DFT results

1. PbHfS3 (space group R3c): HSE06, on the structure from r2SCAN+rVV10 electronic permittivity in HSE06 8.93
2. Al$_{3}$Zr$_{4}$C$_{6}$ (space group P6$_{3}$/mmc): r2SCAN volume 12.3 Å³ per atom